The (111) surface of Pt3O4 [Pm-3n] (4.8 Å film) was studied in DFT (LDA), where its E_vac − E_F equals 5.82 eV. A (001)-oriented surface of Ba4PtP [C2/c, monoclinic] (6.3 Å film) was studied in r²SCAN+SOC, where its E_vac − E_F equals 2.30 eV. Within hybrid DFT (HSE06), a (11-20)-oriented surface of SrCoGe2 [R-3m, rhombohedral] (4.0 Å film) (remark: doubtful) is found to have an E_vac − E_F of 3.41 eV. A (001)-oriented surface of HfZrGa2 [I-4m2, tetragonal] (10.1 Å film) was studied in hybrid DFT (HSE06), where its E_vac − E_F equals 3.07 eV. Within DFT (r2SCAN), the (010) surface of IrNi5 [Cm] (6.4 Å film) is found to have an E_vac − E_F of 4.46 eV. A (100)-oriented surface of PdZrAs2 [P4/nmm, tetragonal] (7.7 Å film) was studied in MGGAC, where its E_vac − E_F equals 4.79 eV. Within DFT (PBEsol), a (11-20)-oriented surface of ζ-Ti4N3 (5.9 Å film) is found to have an E_vac − E_F of 3.18 eV. A (110)-oriented film of TiTaWAl (about 12 Å thick, with Ga for the outermost Al) was studied in DFT (r2SCAN), where its E_vac − E_F equals 4.85 eV.